DFT results

Q: What does HSE give for SrInCuS3 in Cmcm, no. 63?
A: The calculated E_gap is 1.61 eV.